Computed values

crystal; symmetry; theory; remark; enthalpy of mixing ΔH_mix from the P4/mmm end members VIr and VCo [meV/atom]
V3CoIr2; C2/m; vdW-DF3-opt2; doubtful: the cell and its end members may not have kept one structure; -2.195